DFT results

## indium gallium zinc oxide in R3m, B-for-Zn substitution, ordered model, q = +1, n_def = 1×10²⁰ cm⁻³, T = 300 K, BTE-RTA without phonon-carrier scattering
HSE06 (partly with r²SCAN force constants) + T-matrix and Boltzmann transport results
remark: the same calculation in r2SCAN missed its lab check on dopants that give free carriers; the defect's scattering is probably a little low; the real, disordered material conducts heat much less well
mean free path below which phonons carry 50% of the heat: 240 nm